Simulation summary

hybrid DFT (HSE06) run on Si₄O₅N₂/Si(001), Si dangling bond (backed by three Si, a model of the Pb1 centre) near the interface, 1.0 Å into the Si from interface 2, total charge +1, reaction: Si-H → bare Si + H in a nearby bond (remark: one path at one site in one model; the products have a lower arrangement; this method missed its lab check) finished: energy of the final state relative to the neutral passivated site alone and a hole at the valence edge of Si = 1.82 eV